Pt5Zn4Ga (space group P4/mmm)
functional: DFT (r2SCAN)
length of lattice vector a: 2.852 Å
cell parameter along the c axis: 17.54 Å
mass per unit volume: 15.21 g/cc
nearest-neighbor distance averaged over all atoms: 2.654 Å
shortest interatomic distance d_min: 2.651 Å

Fe2CoAl4 (space group I4/mmm), Sn substitutional on Al, 1 out of 16
functional: DFT (r2SCAN)
length of lattice vector a: 5.659 Å
cell parameter along the c axis: 5.703 Å
⟨d_NN⟩ (dopant site, 6-fold coordination): 2.497 Å
relative change in volume per atom: 1.824 %

Ti4Hf3C3N4 (space group I4mm), O substitutional on N (site 2 of 4), dopant: O, 12.5%
functional: DFT (r2SCAN)
length of lattice vector a: 3.139 Å
cell parameter along the c axis: 30.83 Å
⟨d_NN⟩ (dopant site, 6-fold coordination): 2.256 Å
relative change in volume per atom: 0.083 %

beta-MoSi2 (space group P6_222), Au substitutional on Mo, 1 out of 9
functional: DFT (r2SCAN)
length of lattice vector a: 4.621 Å
cell parameter along the c axis: 6.603 Å
⟨d_NN⟩ (dopant site, 10-fold coordination): 2.691 Å
relative change in volume per atom: 2.536 %

CuAs7PS7Br (space group P2_1/c), Cl substitutional on Br, 1 out of 4
functional: r2SCAN+D3(BJ)
length of lattice vector a: 9.617 Å
lattice parameter b: 13.32 Å
cell parameter along the c axis: 13.71 Å
mean nearest-neighbor distance d_NN of the dopant site: 2.331 Å
relative change in volume per atom: -0.702 %

Au7Al3 (space group P6_3mc)
functional: DFT (r2SCAN)
length of lattice vector a: 8.325 Å
cell parameter along the c axis: 5.886 Å

Au3In4 (space group C2/m)
functional: DFT (r2SCAN)
length of lattice vector a: 7.594 Å
lattice parameter b: 4.454 Å
cell parameter along the c axis: 9.809 Å

BaB2PbO6 (space group R-3), S substitutional on O, 1 out of 24
functional: hybrid DFT (HSE06)
length of lattice vector a: 5.132 Å
cell parameter along the c axis: 18.33 Å
mean nearest-neighbor distance d_NN of the dopant site: 1.857 Å
relative change in volume per atom: 2.228 %

Sn2Pt2SSe7 (space group P1)
functional: r2SCAN+rVV10
length of lattice vector a: 5.786 Å
lattice parameter b: 7.491 Å
cell parameter along the c axis: 7.491 Å

NiFe, film with its surfaces parallel to the (110) planes, ~9 Å thick ({100} of the parent cubic lattice)
functional: DFT-PBEsol
length of lattice vector a: 3.501 Å
lattice parameter b: 3.542 Å
nearest-neighbor distance averaged over all atoms: 2.438 Å
thickness between the outermost atoms: 6.925 Å

Sc2Ir3Ga (space group P-3m1)
functional: DFT (r2SCAN)
length of lattice vector a: 4.441 Å
cell parameter along the c axis: 10.90 Å
mass per unit volume: 13.13 g/cc
nearest-neighbor distance averaged over all atoms: 2.687 Å
shortest interatomic distance d_min: 2.668 Å

CsKSeF6 (space group P312)
functional: DFT (r2SCAN)
length of lattice vector a: 6.325 Å
cell parameter along the c axis: 5.805 Å